Simulation summary

RPBE gives diffusion of the Co vacancy along the coincidence interface of Si-terminated CoSi2(111) with Ta-terminated WC-type TaN(0001) (near-coincidence 7:12 cell, rotated through 10.9°, TaN layer under -2.2% and -2.2% in-plane strain) (remark: the same calculation in r2SCAN missed its lab check; an idealized interface) a migration energy along [-101] of 2.72 eV, a migration energy along [1-21] of 2.72 eV, a migration barrier along the easiest direction, referenced to bulk of 0.40 eV and a migration barrier in the easiest direction minus the bulk's, plus the segregation energy of -0.25 eV.
DFT (PBEsol) gives Al on Os's site paired with one Os vacancy in Os2Al3 (I4/mmm) (remark: the same calculation in r2SCAN missed its lab check on diffusion in compounds; uses lower magnetic states in which it wasn't relaxed) a migration barrier in the basal plane of 2.14 eV, a sum of defect formation energy and basal-plane migration barrier, stoichiometric crystal at 300 °C of 5.05 eV and a basal-plane migration barrier relative to the lowest metastable state on the path of 1.96 eV.
RPBE gives the Lu adatom on Al-terminated C15 Al2Lu(111) (ideal cut, lowest-energy termination) (remark: the same calculation in r2SCAN missed its lab check on pure metals' adatoms) a barrier height for migration of 1.53 eV and an activation energy for diffusion (formation + migration), stoichiometric crystal at 300 °C of 1.98 eV.
DFT (PBEsol) gives oxygen-vacancy-assisted migration of oxygen-site nitrogen in rock salt MgO (path: the lowest for long-range travel, charge +1) (remark: not checked against measurements) a barrier height for migration of 2.43 eV.
HSE06 hybrid DFT gives F migration by the interstitial mechanism in theta-Al2O3 (C2/m) (path: the lowest for long-range travel along one line, charge -1) (remark: not checked against measurements) a barrier height for migration of 0.63 eV, a migration volume (positive if pressure raises the barrier) of -2.7 Å^3, a slope of migration energy vs. tensile biaxial strain in the (001) plane of 45 meV/% and a strain derivative of the migration barrier for uniaxial stress along [100] (tensile strain positive) of 111 meV/%.
r2SCAN meta-GGA predicts that diffusion of the Sc vacancy along the coincidence interface of Al3Sc(111) with O-terminated α-quartz SiO2(0001) (matched at 3:4 surface cells, rotated by 30°, SiO2 strained by 1.7% and 1.7%) (remark: this method missed its lab check; an idealized interface; a lower structure may exist) has a migration energy along [10-1] of 2.62 eV, a migration energy along [-12-1] of 2.62 eV, a migration barrier along the easiest direction, referenced to bulk of -1.26 eV and a migration barrier in the easiest direction minus the bulk's, plus the segregation energy of -2.53 eV.
r2SCAN meta-GGA predicts that Zr migration by the vacancy mechanism in bixbyite In2O3 (Ia-3) (path: the lowest for long-range travel, on In's site, paired with a vacancy of In, charge -2) (remark: not checked against measurements) has a barrier height for migration of 2.72 eV.
PBEsol on r2SCAN geometries gives Co migration by the vacancy mechanism in Ti2N (P42/mnm) (on Ti's site, paired with a vacancy of Ti) (remark: not checked against measurements; activation energies built on it missed their lab check) a migration energy for three-dimensional diffusion of 2.39 eV and an E_saddle,max (solute hops) − E_min (solute–vacancy pair) of 2.12 eV.
optB86b-vdW on r2SCAN geometries predicts that copper diffusion via vacancies in MoSi2 (I4/mmm) (on the Si sublattice, in a pair with one Si vacancy) (remark: not checked against measurements; a lower, disordered structure isn't counted; activation energies built on it missed their lab check) has a migration barrier within the (001) plane of 0.32 eV, an upper bound on the 3D migration barrier of 1.63 eV and an E_saddle,max (solute hops) − E_min (solute–vacancy pair) of 0.32 eV.
RPBE on r2SCAN geometries predicts that Co migration by the vacancy mechanism in RuAl (Pm-3m) (on Al's site, paired with a vacancy of Al) (remark: not checked against measurements; an upper bound; activation energies built on it missed their lab check) has a migration energy for three-dimensional diffusion of 2.96 eV and an E_saddle,max (solute hops) − E_min (solute–vacancy pair) of 1.41 eV.
RPBE gives diffusion of the Al vacancy along the coincidence interface of NiAl(110) with Si-terminated 3C-SiC(111) (near-coincidence 10:14 cell, rotated through 10.9°, SiC layer under 1.4% and -0.6% in-plane strain) (remark: the same calculation in r2SCAN missed its lab check; an idealized interface) a migration energy along [001] of 1.69 eV, a migration energy along [1-10] of 1.50 eV, a migration barrier along the easiest direction, referenced to bulk of -0.14 eV and a migration barrier in the easiest direction minus the bulk's, plus the segregation energy of -0.58 eV.
PBEsol on r2SCAN geometries gives nickel diffusion via vacancies in TaN (P-6m2) (on the N sublattice, in a pair with one N vacancy) (remark: not checked against measurements; activation energies built on it missed their lab check) a migration barrier within the (001) plane of 2.91 eV, an upper bound on the 3D migration barrier of 5.76 eV and an E_saddle,max (solute hops) − E_min (solute–vacancy pair) of 0.46 eV.